Computed values

According to PET-OMat-S (machine-learned potential), MgCu2SiS4 [I-42m] has a Voigt–Reuss–Hill shear modulus of 29.61 GPa, a VRH Young's modulus of 78.58 GPa, a stiffness matrix element C11 of 105.1 GPa, a stiffness matrix element C12 of 66.10 GPa, a stiffness matrix element C13 of 61.98 GPa and a stiffness matrix element C33 of 93.85 GPa. At the MACE-MPA-0+D3(BJ) (machine-learned potential) level, Ag2InScO4 [P-3m1] shows a Voigt–Reuss–Hill shear modulus of 30.21 GPa, a VRH Young's modulus of 83.24 GPa, a stiffness matrix element C11 of 169.9 GPa, a stiffness matrix element C12 of 62.60 GPa, a stiffness matrix element C13 of 71.81 GPa and a stiffness matrix element C33 of 305.8 GPa. According to SevenNet-0 (machine-learned potential), YScAl2N4 [No. 160] has a Voigt–Reuss–Hill shear modulus of 59.64 GPa, a VRH Young's modulus of 164.9 GPa, a stiffness matrix element C11 of 323.6 GPa, a stiffness matrix element C12 of 203.2 GPa, a stiffness matrix element C13 of 149.5 GPa and a stiffness matrix element C33 of 469.1 GPa. At the PET-MAD-S 1.6 (machine-learned potential) level, InY2Ag [No. 123] shows a Voigt–Reuss–Hill shear modulus of 26.37 GPa, a VRH Young's modulus of 68.96 GPa, a stiffness matrix element C11 of 84.42 GPa, a stiffness matrix element C12 of 49.97 GPa, a stiffness matrix element C13 of 46.81 GPa and a stiffness matrix element C33 of 81.77 GPa. According to PET-MAD-S 1.6 (machine-learned potential), TlPbGaCl6 [No. 143] has a Voigt–Reuss–Hill shear modulus of 5.49 GPa, a VRH Young's modulus of 14.74 GPa, a stiffness matrix element C11 of 43.75 GPa, a stiffness matrix element C12 of 20.77 GPa, a stiffness matrix element C13 of 4.57 GPa and a stiffness matrix element C33 of 16.70 GPa. According to MACE-MPA-0 (machine-learned potential), CaMg2As2O8 [No. 147] has a Voigt–Reuss–Hill shear modulus of 25.75 GPa, a VRH Young's modulus of 68.87 GPa, a stiffness matrix element C11 of 117.9 GPa, a stiffness matrix element C12 of 54.45 GPa, a stiffness matrix element C13 of 45.90 GPa and a stiffness matrix element C33 of 108.6 GPa. According to GFN1-xTB (tight binding), In5P2As3 [No. 5] has a Voigt–Reuss–Hill shear modulus of 18.34 GPa, a VRH Young's modulus of 49.82 GPa, a Poisson's ratio (Hill) of 0.358, an estimated Vickers hardness (empirical correlation) of 2.770 GPa, a polycrystalline longitudinal sound velocity of 3.988 km s⁻¹ and an isotropic aggregate V_S of 1.875 km s⁻¹. According to SevenNet-l3i5 (machine-learned potential), BaPdTe2 [I-4m2] has a Voigt–Reuss–Hill shear modulus of 11.59 GPa, a VRH Young's modulus of 32.30 GPa, a stiffness matrix element C11 of 70.00 GPa, a stiffness matrix element C12 of 31.09 GPa, a stiffness matrix element C13 of 47.18 GPa and a stiffness matrix element C33 of 63.98 GPa.